Simulation summary

We ran DFT-r2SCAN on tetragonal CsAgMgTe2 (I-4m2, #119) and found that its density ρ is 5.087 g/cm³, its average nearest-neighbor distance is 3.088 angstrom, its cell parameter a is 4.608 angstrom, its c-axis lattice parameter is 16.00 angstrom and its ⟨dNN⟩ (Mg site, 8-fold coordination) is 3.060 angstrom.
When hexagonal ZrPdP (P-62m, #189) is calculated with DFT-r2SCAN, the density ρ is 7.888 g/cm³, the average nearest-neighbor distance is 2.515 angstrom, the cell parameter a is 6.534 angstrom, the c-axis lattice parameter is 3.905 angstrom and the ⟨dNN⟩ (Zr site, 11-fold coordination) is 2.885 angstrom.
When orthorhombic ZnGa2SiN4 (Pmm2, #25) is calculated with DFT-r2SCAN, the density ρ is 5.487 g/cm³, the average nearest-neighbor distance is 1.821 angstrom, the cell parameter a is 3.104 angstrom, the lattice constant b is 6.359 angstrom, the c-axis lattice parameter is 4.431 angstrom and the ⟨dNN⟩ (Si site, 4-fold coordination) is 1.782 angstrom.
When tetragonal InAl4Sb5 (I-4m2, #119) is calculated with DFT-r2SCAN, the density ρ is 4.523 g/cm³, the average nearest-neighbor distance is 2.693 angstrom, the cell parameter a is 4.421 angstrom, the c-axis lattice parameter is 31.24 angstrom and the ⟨dNN⟩ (Sb site, 4-fold coordination) is 2.707 angstrom.
When monoclinic Cu2Al2Se3S (Pm, #6) is calculated with DFT-r2SCAN, the density ρ is 3.635 g/cm³, the average nearest-neighbor distance is 2.241 angstrom, the cell parameter a is 5.800 angstrom, the lattice constant b is 6.095 angstrom, the c-axis lattice parameter is 5.818 angstrom and the β (conventional cell) is 91.61 °.
We ran DFT-PBEsol on rhombohedral SnPb2Si (R3m, #160) and found that its density ρ is 6.902 g/cm³, its average nearest-neighbor distance is 2.757 angstrom, its cell parameter a is 4.549 angstrom, its c-axis lattice parameter is 45.20 angstrom, its average distance from Si to its 4 nearest neighbors is 2.734 angstrom and its average distance from Pb to its 4 nearest neighbors is 2.802 angstrom.
When ZnZr3N4 (I4/mmm) is calculated with DFT-r2SCAN, the density ρ is 7.013 g/cm³, the average nearest-neighbor distance is 2.261 angstrom, the cell parameter a is 4.521 angstrom, the c-axis lattice parameter is 9.154 angstrom and the ⟨dNN⟩ (Zn site, 6-fold coordination) is 2.267 angstrom.
When tetragonal BaCo2SbAs (I4mm, #107) is calculated with DFT-PBEsol, the density ρ is 7.350 g/cm³, the average nearest-neighbor distance is 2.529 angstrom, the cell parameter a is 3.892 angstrom, the c-axis lattice parameter is 13.48 angstrom and the ⟨dNN⟩ (Co site, 8-fold coordination) is 2.568 angstrom.
When cubic HfFeIrIn (F-43m, #216) is calculated with DFT-r2SCAN, the density ρ is 14.09 g/cm³, the average nearest-neighbor distance is 2.746 angstrom, the cell parameter a is 6.343 angstrom and the ⟨dNN⟩ (Hf site, 8-fold coordination) is 2.746 angstrom.
When rhombohedral Zr2InAs (R3m, #160) is calculated with DFT-r2SCAN, the density ρ is 6.865 g/cm³, the average nearest-neighbor distance is 2.754 angstrom, the cell parameter a is 3.658 angstrom, the c-axis lattice parameter is 23.31 angstrom and the ⟨dNN⟩ (As site, 6-fold coordination) is 2.635 angstrom.
We ran DFT-r2SCAN on tetragonal InNiCu2Sn8 (I4/mmm, #139) and found that its density ρ is 7.306 g/cm³, its average nearest-neighbor distance is 2.774 angstrom, its cell parameter a is 6.660 angstrom, its c-axis lattice parameter is 12.81 angstrom and its ⟨dNN⟩ (Ni site, 8-fold coordination) is 2.736 angstrom.
When cubic Ti2NbCu (Fm-3m, #225) is calculated with DFT-r2SCAN, the density ρ is 6.737 g/cm³, the average nearest-neighbor distance is 2.723 angstrom, the cell parameter a is 6.288 angstrom and the ⟨dNN⟩ (Cu site, 8-fold coordination) is 2.723 angstrom.